Simulation summary

We ran DFT (PBEsol) on ZnO (space group P3m1) and found that its onset of strong absorption (10 per μm) is 2.531 eV, its reflectance at 589 nm is 13.98 %, its refractive index at 589 nm is 2.096, its extinction coefficient at 589 nm is 0.400, its refractive index at 193 nm is 2.065 and its extinction coefficient at 193 nm is 0.618. In experiments on ZnO (P63mc), the refractive index is 2.02 (average, white pigment).

When Lu3O4At (space group P4/mmm) is calculated with r2SCAN meta-GGA, the onset of strong absorption (10 per μm) is 3.691 eV, the reflectance at 589 nm is 16.52 %, the refractive index at 589 nm is 2.370, the extinction coefficient at 589 nm is 0.001, the refractive index at 193 nm is 2.345 and the extinction coefficient at 193 nm is 0.986.

When LaNa3Se3 (space group R-3) is calculated with r2SCANh, the onset of strong absorption (10 per μm) is 4.001 eV, the reflectance at 589 nm is 14.22 %, the refractive index at 589 nm is 2.211, the extinction coefficient at 589 nm is 0.000, the refractive index at 193 nm is 2.150 and the extinction coefficient at 193 nm is 1.381.

We ran MS1 on Sc4P2SbAsO16 (space group Immm) (+2.4% uniaxial strain along [010]) and found that its onset of strong absorption (10 per μm) is 5.098 eV, its reflectance at 589 nm is 12.58 %, its refractive index at 589 nm is 2.099, its extinction coefficient at 589 nm is 0.003, its refractive index at 193 nm is 2.388 and its extinction coefficient at 193 nm is 0.861.

We ran r2SCAN meta-GGA on Pb₂Hf₂ZrO₈ (space group C2/m) and found that its onset of strong absorption (10 per μm) is 4.376 eV, its reflectance at 589 nm is 14.06 %, its refractive index at 589 nm is 2.200, its extinction coefficient at 589 nm is 0.000, its refractive index at 193 nm is 2.488 and its extinction coefficient at 193 nm is 1.408.

We ran AK13 on Rb3IrH6 (space group Fm-3m) (at 3 GPa) and found that its onset of strong absorption (10 per μm) is 6.391 eV, its reflectance at 589 nm is 7.335 %, its refractive index at 589 nm is 1.743, its extinction coefficient at 589 nm is 0.000, its refractive index at 193 nm is 2.961 and its extinction coefficient at 193 nm is 0.188.

When Cs₂SnCl₄I₂ (space group I4/mmm) is calculated with GW (G₀W₀@r2SCAN), the onset of strong absorption (10 per μm) is 4.681 eV, the reflectance at 589 nm is 7.920 %, the refractive index at 589 nm is 1.783, the extinction coefficient at 589 nm is 0.000, the refractive index at 193 nm is 1.958 and the extinction coefficient at 193 nm is 0.052.

We ran r2SCAN+rVV10 on SnO (space group Pca2₁) and found that its onset of strong absorption (10 per μm) is 2.909 eV, its reflectance at 589 nm is 23.48 %, its refractive index at 589 nm is 2.881, its extinction coefficient at 589 nm is 0.000, its refractive index at 193 nm is 1.530 and its extinction coefficient at 193 nm is 1.248. In the lab, SnO (P4/nmm) shows a refractive index of 2.78 (at 589 nm).

We ran HSE06 hybrid DFT on CaTiPb₂O₆ (space group F4̄3m) and found that its onset of strong absorption (10 per μm) is 4.665 eV, its reflectance at 589 nm is 15.25 %, its refractive index at 589 nm is 2.281, its extinction coefficient at 589 nm is 0.000, its refractive index at 193 nm is 2.110 and its extinction coefficient at 193 nm is 1.815.

When NaScW₂O₈ (space group P3̄m1) (in the unit cell of NaAlW₂O₈) is calculated with r2SCAN meta-GGA, the onset of strong absorption (10 per μm) is 4.895 eV, the reflectance at 589 nm is 11.70 %, the refractive index at 589 nm is 2.039, the extinction coefficient at 589 nm is 0.000, the refractive index at 193 nm is 2.090 and the extinction coefficient at 193 nm is 1.173.

We ran r2SCAN meta-GGA on RhGeS (space group P2₁/c) (in the unit cell of RhSnS) and found that its onset of strong absorption (10 per μm) is 0.733 eV, its reflectance at 589 nm is 49.65 %, its refractive index at 589 nm is 4.426, its extinction coefficient at 589 nm is 2.392, its refractive index at 193 nm is 1.185 and its extinction coefficient at 193 nm is 1.897.

We ran r2SCAN meta-GGA on LuCuO₃ (space group Pbcm) (+1.5% [010]/[001] shear strain) and found that its onset of strong absorption (10 per μm) is 1.542 eV, its reflectance at 589 nm is 36.61 %, its refractive index at 589 nm is 2.706, its extinction coefficient at 589 nm is 1.828, its refractive index at 193 nm is 1.949 and its extinction coefficient at 193 nm is 0.454.

We ran HSE06 hybrid DFT on ZnSiP2 (space group Pna21) (+0.75% uniaxial strain along [100]) and found that its onset of strong absorption (10 per μm) is 3.454 eV, its reflectance at 589 nm is 26.52 %, its refractive index at 589 nm is 3.123, its extinction coefficient at 589 nm is 0.000, its refractive index at 193 nm is 2.228 and its extinction coefficient at 193 nm is 2.672. Experiment gives unstrained ZnSiP2 (I-42d) a refractive index of 3.31 (at 600 nm, in the basal plane, 300 K).

We ran rev-vdW-DF2 on ZrS₂O₈ (space group C2/m) (in the unit cell of PtS₂O₈) and found that its onset of strong absorption (10 per μm) is 4.264 eV, its reflectance at 589 nm is 9.427 %, its refractive index at 589 nm is 1.886, its extinction coefficient at 589 nm is 0.000, its refractive index at 193 nm is 1.990 and its extinction coefficient at 193 nm is 0.218.

We ran HSE06 hybrid DFT on Sr₃ZnO₄ (space group Amm2) and found that its onset of strong absorption (10 per μm) is 4.433 eV, its reflectance at 589 nm is 7.877 %, its refractive index at 589 nm is 1.780, its extinction coefficient at 589 nm is 0.000, its refractive index at 193 nm is 2.085 and its extinction coefficient at 193 nm is 0.322.

We ran DFT (PBEsol) on ZrSeTe (space group I2₁2₁2₁) and found that its onset of strong absorption (10 per μm) is 1.550 eV, its reflectance at 589 nm is 38.05 %, its refractive index at 589 nm is 3.756, its extinction coefficient at 589 nm is 1.278, its refractive index at 193 nm is 1.482 and its extinction coefficient at 193 nm is 1.250.

When zincblende MgTe (-4.5% axial strain in the [111] direction) is calculated with r2SCAN meta-GGA, the onset of strong absorption (10 per μm) is 4.065 eV, the reflectance at 589 nm is 17.57 %, the refractive index at 589 nm is 2.443, the extinction coefficient at 589 nm is 0.000, the refractive index at 193 nm is 2.195 and the extinction coefficient at 193 nm is 2.138.

When La2PbZrO6 (space group R3) is calculated with r2SCANh, the onset of strong absorption (10 per μm) is 4.269 eV, the reflectance at 589 nm is 14.13 %, the refractive index at 589 nm is 2.205, the extinction coefficient at 589 nm is 0.000, the refractive index at 193 nm is 2.805 and the extinction coefficient at 193 nm is 1.183.

We ran HSE06+D3 on SiNH₆F (space group R3m) and found that its onset of strong absorption (10 per μm) is 8.081 eV, its reflectance at 589 nm is 3.818 %, its refractive index at 589 nm is 1.486, its extinction coefficient at 589 nm is 0.000, its refractive index at 193 nm is 1.659 and its extinction coefficient at 193 nm is 0.000.

When CdTiO3 (space group Pnma) (-0.8% uniaxial strain along [001]) is calculated with r2SCAN meta-GGA, the onset of strong absorption (10 per μm) is 3.032 eV, the reflectance at 589 nm is 21.50 %, the refractive index at 589 nm is 2.729, the extinction coefficient at 589 nm is 0.000, the refractive index at 193 nm is 1.837 and the extinction coefficient at 193 nm is 1.145.

We ran r2SCAN+D3(BJ) on Sb₂STe₂ (space group P2/m) (uniaxial [010] strain of +2%, laterally clamped) and found that its onset of strong absorption (10 per μm) is 0.963 eV, its reflectance at 589 nm is 62.12 %, its refractive index at 589 nm is 5.152, its extinction coefficient at 589 nm is 4.070, its refractive index at 193 nm is 0.972 and its extinction coefficient at 193 nm is 1.454.

When Ag₂HfSSe₂ (space group C2/m) is calculated with HSE06 hybrid DFT, the onset of strong absorption (10 per μm) is 2.495 eV, the reflectance at 589 nm is 28.41 %, the refractive index at 589 nm is 3.278, the extinction coefficient at 589 nm is 0.118, the refractive index at 193 nm is 2.119 and the extinction coefficient at 193 nm is 1.618.

When Pb₃Be₃S₂Se₄ (space group Cm) (+1.5% axial strain in the [010] direction) is calculated with HSE06 hybrid DFT, the onset of strong absorption (10 per μm) is 2.522 eV, the refractive index at 193 nm is 1.970 and the extinction coefficient at 193 nm is 2.049.

When Cs₅AuO₂Te (space group P4/mmm) (-1.5% axial strain in the [001] direction) is calculated with DFT (PBEsol), the onset of strong absorption (10 per μm) is 2.552 eV, the reflectance at 589 nm is 16.67 %, the refractive index at 589 nm is 2.377, the extinction coefficient at 589 nm is 0.067, the refractive index at 193 nm is 1.551 and the extinction coefficient at 193 nm is 1.054.